Computed values

HgHf (Pm-3m, No. 221) was studied in DFT (r2SCAN), where its formation energy equals 0.0 eV per atom.

MoNaCs2F6 (Fm-3m, No. 225) was studied in r2SCAN+U, where its volume equals 17 Å³ per atom.

Ag2Rb2GeS4 (C2/c, No. 15) was studied in DFT (r2SCAN), where its formation energy equals -0.8 eV per atom.

InRbH2 (Cmcm, No. 63) was studied in hybrid DFT (HSE06), where its formation energy equals -0.2 eV per atom.